First-principles data

PBEsol+U predicts that K2NiPbO4 (space group P2/m) (no spin) (remark: doubtful: it includes the strain energy of another functional's geometry) has an E − E(FM start) of 1713 meV per Ni atom.